Simulation summary

At the PBEsol level, intermetallic Rh7Cd [Fm-3m] (remark: without LO-TO splitting) shows a highest optical phonon frequency at Γ of 262 cm^-1.